| compound | symmetry | theory | calculated direct band gap [eV] |
|---|---|---|---|
| ZrSSe | Pmn21, no. 31 | HSE06+D3 | 1.525 |